Li2BaMg2Ge2 (R-3m) (r2SCAN structure) was studied in HSE06 + Boltzmann transport with a constant mean free path (remark: not checked against measurements; its Fermi surface is small, so slight doping could change this greatly), where its transverse ordinary magnetoresistance Δρ/ρ$_0$ (three-axis mean, B × mean free path = 100 T·nm) equals 7.8 %, its transverse ordinary magnetoresistance Δρ/ρ$_0$ (three-axis mean, B × mean free path = 1000 T·nm) equals 300 %, its longitudinal Lorentz-force magnetoresistance Δρ/ρ$_0$ (three-axis mean, B × mean free path = 100 T nm) equals 2.8 % and its longitudinal Lorentz-force magnetoresistance Δρ/ρ$_0$ (three-axis mean, B × mean free path = 1000 T nm) equals 36 %.
SnNi$_3$ (Pmmn) (DFT-r2SCAN optimised structure, a$_0$ < c$_0$ < b$_0$) was studied in r2SCAN + spin-orbit coupling + Boltzmann transport with a constant mean free path (remark: not checked against measurements), where its transverse ordinary magnetoresistance Δρ/ρ$_0$ (three-axis mean, B × mean free path = 100 T·nm) equals 1.4 %, its transverse ordinary magnetoresistance Δρ/ρ$_0$ (three-axis mean, B × mean free path = 1000 T·nm) equals 33 %, its longitudinal Lorentz-force magnetoresistance Δρ/ρ$_0$ (three-axis mean, B × mean free path = 100 T nm) equals 0.74 % and its longitudinal Lorentz-force magnetoresistance Δρ/ρ$_0$ (three-axis mean, B × mean free path = 1000 T nm) equals 16 %.
C14 Os$_2$Zr (r2SCAN lattice parameters and atomic positions) was studied in LAK + Boltzmann transport with a constant mean free path (remark: not checked against measurements), where its transverse ordinary magnetoresistance Δρ/ρ$_0$ (three-axis mean, B × mean free path = 100 T·nm) equals 2.4 %, its transverse ordinary magnetoresistance Δρ/ρ$_0$ (three-axis mean, B × mean free path = 1000 T·nm) equals 70 %, its longitudinal Lorentz-force magnetoresistance Δρ/ρ$_0$ (three-axis mean, B × mean free path = 100 T nm) equals 1.3 % and its longitudinal Lorentz-force magnetoresistance Δρ/ρ$_0$ (three-axis mean, B × mean free path = 1000 T nm) equals 30 %.
Within PBEsol + Boltzmann transport with a constant mean free path, LiCa2Si3 (Pnnm) (r2SCAN structure, axes c < a < b) (remark: not checked against measurements) is found to have a transverse ordinary magnetoresistance Δρ/ρ$_0$ (three-axis mean, B × mean free path = 100 T·nm) of 1.2 %, a transverse ordinary magnetoresistance Δρ/ρ$_0$ (three-axis mean, B × mean free path = 1000 T·nm) of 63 %, a longitudinal Lorentz-force magnetoresistance Δρ/ρ$_0$ (three-axis mean, B × mean free path = 100 T nm) of 0.58 % and a longitudinal Lorentz-force magnetoresistance Δρ/ρ$_0$ (three-axis mean, B × mean free path = 1000 T nm) of 17 %.
ZrAs$_2$ (Pnma) (at the r2SCAN equilibrium geometry, lattice constants ordered b < a < c) was studied in LAK + Boltzmann transport with a constant mean free path (remark: not checked against measurements), where its transverse ordinary magnetoresistance Δρ/ρ$_0$ (three-axis mean, B × mean free path = 100 T·nm) equals 4.4 %, its transverse ordinary magnetoresistance Δρ/ρ$_0$ (three-axis mean, B × mean free path = 1000 T·nm) equals 110 %, its longitudinal Lorentz-force magnetoresistance Δρ/ρ$_0$ (three-axis mean, B × mean free path = 100 T nm) equals 1.3 % and its longitudinal Lorentz-force magnetoresistance Δρ/ρ$_0$ (three-axis mean, B × mean free path = 1000 T nm) equals 21 %.
Within PBEsol + Boltzmann transport with a constant mean free path, Cd$_2$PdLa (Cmcm) (DFT-r2SCAN optimised structure, a$_0$ < c$_0$ < b$_0$) (remark: not checked against measurements) is found to have a transverse ordinary magnetoresistance Δρ/ρ$_0$ (three-axis mean, B × mean free path = 100 T·nm) of 3.0 %, a transverse ordinary magnetoresistance Δρ/ρ$_0$ (three-axis mean, B × mean free path = 1000 T·nm) of 75 %, a longitudinal Lorentz-force magnetoresistance Δρ/ρ$_0$ (three-axis mean, B × mean free path = 100 T nm) of 1.4 % and a longitudinal Lorentz-force magnetoresistance Δρ/ρ$_0$ (three-axis mean, B × mean free path = 1000 T nm) of 25 %.
Ga$_4$Pt$_{13}$Y$_6$ (Im-3m) (r2SCAN lattice parameters and atomic positions) was studied in LAK + Boltzmann transport with a constant mean free path (remark: not checked against measurements), where its transverse ordinary magnetoresistance Δρ/ρ$_0$ (three-axis mean, B × mean free path = 100 T·nm) equals 3.2 %, its transverse ordinary magnetoresistance Δρ/ρ$_0$ (three-axis mean, B × mean free path = 1000 T·nm) equals 64 %, its longitudinal Lorentz-force magnetoresistance Δρ/ρ$_0$ (three-axis mean, B × mean free path = 100 T nm) equals 1.4 % and its longitudinal Lorentz-force magnetoresistance Δρ/ρ$_0$ (three-axis mean, B × mean free path = 1000 T nm) equals 24 %.
Within HSE06 + Boltzmann transport with a constant mean free path, InPt$_4$La (F-43m) (r2SCAN lattice parameters and atomic positions) (remark: not checked against measurements) is found to have a transverse ordinary magnetoresistance Δρ/ρ$_0$ (three-axis mean, B × mean free path = 100 T·nm) of 1.2 %, a transverse ordinary magnetoresistance Δρ/ρ$_0$ (three-axis mean, B × mean free path = 1000 T·nm) of 50 %, a longitudinal Lorentz-force magnetoresistance Δρ/ρ$_0$ (three-axis mean, B × mean free path = 100 T nm) of 0.69 % and a longitudinal Lorentz-force magnetoresistance Δρ/ρ$_0$ (three-axis mean, B × mean free path = 1000 T nm) of 28 %.
beta-MoGe2 (I4/mmm) (r2SCAN structure) was studied in LAK + Boltzmann transport with a constant mean free path (remark: not checked against measurements), where its transverse ordinary magnetoresistance Δρ/ρ$_0$ (three-axis mean, B × mean free path = 100 T·nm) equals 0.54 %, its transverse ordinary magnetoresistance Δρ/ρ$_0$ (three-axis mean, B × mean free path = 1000 T·nm) equals 34 %, its longitudinal Lorentz-force magnetoresistance Δρ/ρ$_0$ (three-axis mean, B × mean free path = 100 T nm) equals 0.010 % and its longitudinal Lorentz-force magnetoresistance Δρ/ρ$_0$ (three-axis mean, B × mean free path = 1000 T nm) equals 0.25 %.
Al$_{13}$Os$_4$ (C2/m) (r2SCAN-relaxed structure, b < c < a) was studied in r2SCAN + spin-orbit coupling + Boltzmann transport with a constant mean free path (remark: not checked against measurements), where its transverse ordinary magnetoresistance Δρ/ρ$_0$ (three-axis mean, B × mean free path = 100 T·nm) equals 1.1 %, its transverse ordinary magnetoresistance Δρ/ρ$_0$ (three-axis mean, B × mean free path = 1000 T·nm) equals 38 %, its longitudinal Lorentz-force magnetoresistance Δρ/ρ$_0$ (three-axis mean, B × mean free path = 100 T nm) equals 0.52 % and its longitudinal Lorentz-force magnetoresistance Δρ/ρ$_0$ (three-axis mean, B × mean free path = 1000 T nm) equals 16 %.
Within LAK + Boltzmann transport with a constant mean free path, AgLi$_2$Ge (R-3m) (r2SCAN lattice parameters and atomic positions) (remark: not checked against measurements) is found to have a transverse ordinary magnetoresistance Δρ/ρ$_0$ (three-axis mean, B × mean free path = 100 T·nm) of 1.7 %, a transverse ordinary magnetoresistance Δρ/ρ$_0$ (three-axis mean, B × mean free path = 1000 T·nm) of 55 %, a longitudinal Lorentz-force magnetoresistance Δρ/ρ$_0$ (three-axis mean, B × mean free path = 100 T nm) of 1.4 % and a longitudinal Lorentz-force magnetoresistance Δρ/ρ$_0$ (three-axis mean, B × mean free path = 1000 T nm) of 21 %.
TaCr2 (P63/mmc) (r2SCAN structure) was studied in r2SCAN + spin-orbit coupling + Boltzmann transport with a constant mean free path (remark: not checked against measurements), where its transverse ordinary magnetoresistance Δρ/ρ$_0$ (three-axis mean, B × mean free path = 100 T·nm) equals 1.2 %, its transverse ordinary magnetoresistance Δρ/ρ$_0$ (three-axis mean, B × mean free path = 1000 T·nm) equals 30 %, its longitudinal Lorentz-force magnetoresistance Δρ/ρ$_0$ (three-axis mean, B × mean free path = 100 T nm) equals 0.21 % and its longitudinal Lorentz-force magnetoresistance Δρ/ρ$_0$ (three-axis mean, B × mean free path = 1000 T nm) equals 5.3 %.
Within PBEsol + Boltzmann transport with a constant mean free path, Nb$_7$As$_4$ (C2/m) (r2SCAN-relaxed structure, b < c < a) (remark: not checked against measurements) is found to have a transverse ordinary magnetoresistance Δρ/ρ$_0$ (three-axis mean, B × mean free path = 100 T·nm) of 6.0 %, a transverse ordinary magnetoresistance Δρ/ρ$_0$ (three-axis mean, B × mean free path = 1000 T·nm) of 110 %, a longitudinal Lorentz-force magnetoresistance Δρ/ρ$_0$ (three-axis mean, B × mean free path = 100 T nm) of 3.6 % and a longitudinal Lorentz-force magnetoresistance Δρ/ρ$_0$ (three-axis mean, B × mean free path = 1000 T nm) of 51 %.
Within PBEsol + Boltzmann transport with a constant mean free path, Sn$_3$Hf$_5$ (P6$_3$/mcm) (r2SCAN lattice parameters and atomic positions) (remark: not checked against measurements) is found to have a transverse ordinary magnetoresistance Δρ/ρ$_0$ (three-axis mean, B × mean free path = 100 T·nm) of 2.6 %, a transverse ordinary magnetoresistance Δρ/ρ$_0$ (three-axis mean, B × mean free path = 1000 T·nm) of 49 %, a longitudinal Lorentz-force magnetoresistance Δρ/ρ$_0$ (three-axis mean, B × mean free path = 100 T nm) of 1.1 % and a longitudinal Lorentz-force magnetoresistance Δρ/ρ$_0$ (three-axis mean, B × mean free path = 1000 T nm) of 17 %.
Within r2SCAN + Boltzmann transport with a constant mean free path, Ni$_2$LiP$_2$ (I4/mmm) (r2SCAN lattice parameters and atomic positions) (remark: not checked against measurements) is found to have a transverse ordinary magnetoresistance Δρ/ρ$_0$ (three-axis mean, B × mean free path = 100 T·nm) of 1.1 %, a transverse ordinary magnetoresistance Δρ/ρ$_0$ (three-axis mean, B × mean free path = 1000 T·nm) of 31 %, a longitudinal Lorentz-force magnetoresistance Δρ/ρ$_0$ (three-axis mean, B × mean free path = 100 T nm) of 0.55 % and a longitudinal Lorentz-force magnetoresistance Δρ/ρ$_0$ (three-axis mean, B × mean free path = 1000 T nm) of 16 %.
Within LAK + Boltzmann transport with a constant mean free path, Sn$_5$Ba (P6/mmm) (r2SCAN lattice parameters and atomic positions) (remark: not checked against measurements) is found to have a transverse ordinary magnetoresistance Δρ/ρ$_0$ (three-axis mean, B × mean free path = 100 T·nm) of 4.7 %, a transverse ordinary magnetoresistance Δρ/ρ$_0$ (three-axis mean, B × mean free path = 1000 T·nm) of 88 %, a longitudinal Lorentz-force magnetoresistance Δρ/ρ$_0$ (three-axis mean, B × mean free path = 100 T nm) of 2.2 % and a longitudinal Lorentz-force magnetoresistance Δρ/ρ$_0$ (three-axis mean, B × mean free path = 1000 T nm) of 23 %.